amorphous In-Zn-O with In:Zn = 1:2, O atom (bonded to 4 In; 3.46 Å from the defect) at an O vacancy (charge +2; the missing O was bonded to 1 In and 3 Zn; nearest metals Zn at 1.6 Å, Zn at 2.2 Å, Zn at 2.2 Å, In at 3.2 Å and In at 3.3 Å); LAK on r²SCAN geometries (remark: such values missed their lab check; a learned potential made the glass; includes a lasting rearrangement of the glass); oxygen-17 quadrupolar coupling C_Q: -3.32 MHz
a parallel bilayer of CdI2-type PbBr2 in AbC AbC stacking, sites lettered from the bottom, anions in capitals; r²SCAN+rVV10 (remark: not checked against measurements); vacuum-aligned VBM at K (upper-side vacuum): -7.166 eV; VBM weight on layer 1 from the bottom: 50 %; VBM weight on layer 2 from the bottom: 50 %; CBM energy at the Γ point referenced to the top-surface vacuum level: -4.136 eV; layer-projected weight of the conduction band minimum (CBM) on layer 1 from the bottom: 50 %; layer-projected weight of the conduction band minimum (CBM) on layer 2 from the bottom: 50 %
hexagonal Hf (hafnium) (P6_3/mmc, hexagonal), cleavage along the (11-20) plane, cut between atomic planes 1.60 Å apart; r2SCAN (remark: r2SCAN probably overstates the clean faces' magnetism); maximum local magnetic moment at a rigid opening of 1.05 Å: 0.12 μB; maximum local magnetic moment at a rigid opening of 1.4 Å: 0.20 μB; maximum local magnetic moment at a rigid opening of 1.9 Å: 0.30 μB; maximum local magnetic moment at a rigid opening of 2.6 Å: 0.32 μB; maximum local magnetic moment at a rigid opening of 3.6 Å: 0.29 μB; maximum atomic moment m_max in the large-separation limit of rigid cleavage: 0.29 μB
Ru(10-10) with 1.1×10¹⁴ F/cm² on its terrace, etch step *RuF3 + *F → RuF4(g) (the Ru is an adatom, and takes F from the terrace), 0.92 nm² cell; RPBE//r²SCAN+rVV10 (remark: not checked against measurements; its electronic state is in doubt; r2SCAN+rVV10's magnetism here may be an artefact; the initial surface has a lower form); energy of reaction to the adsorbed products, desorption energy not included: -0.17 eV; reaction energy to the adsorbed product in its most stable configuration found: -0.30 eV